DFT results

HSE06 on r2SCAN geometries gives an O atom (neighbours Ga at 1.85 Å (which has 4 O), Zn at 1.98 Å (4 O), Zn at 2.00 Å (3 O), Zn at 2.27 Å (5 O); 5.92 Å from the defect) at an O vacancy holding one H (charge 0; as H on metal; the missing O was bonded to 2 Ga and 1 Zn; nearest metals Ga at 1.9 Å, Ga at 2.0 Å, Zn at 3.4 Å, Ga at 3.7 Å and Ga at 3.7 Å) in amorphous GaZnO_x (Ga/Zn = 1/1) (remark: not checked against measurements; a learned potential made the glass; this form is never the stable one in HSE06) an A_iso(¹⁷O) of -52.0 MHz, a smallest-magnitude principal value of the ¹⁷O hyperfine tensor of -44.0 MHz, an intermediate-magnitude principal value of the ¹⁷O hyperfine tensor of -44.0 MHz and a largest-magnitude ¹⁷O A-tensor principal component of -67.9 MHz.